Simulation summary

silicon, pair made of a substitutional S dopant and a substitutional Se dopant, charge +1, spin 1/2, about C3v symmetry, nucleus: Si with 4 Si at 2.35 to 2.37 Å, 3.79 Å from the atom with the most spin, mean of 6 alike by r2SCAN on HSE06 geometries (remark: probably depends on the cell's size; sensitive to the k-mesh) → site spin magnetisation (Voronoi-cell integration) 0.009 electrons